Y4SbAsS2 in P2/m
functional: r2SCAN
Fermi-level DOS projected onto Y 4d orbitals (per eV per Y atom): 0.55
Fermi-level DOS projected onto Sb 5s orbitals (per eV per Sb atom): 0.002
Fermi-level DOS projected onto Sb 5p orbitals (per eV per Sb atom): 0.12
Fermi-level DOS projected onto As 4s orbitals (per eV per As atom): 0.004
Fermi-level DOS projected onto As 4p orbitals (per eV per As atom): 0.088
Fermi-level DOS projected onto S 3p orbitals (per eV per S atom): 0.058

LiYGa4 in P-6m2
functional: r2SCAN
Fermi-level DOS projected onto Y 4d orbitals (per eV per Y atom): 0.12
Fermi-level DOS projected onto Ga 4s orbitals (per eV per Ga atom): 0.015
Fermi-level DOS projected onto Ga 4p orbitals (per eV per Ga atom): 0.049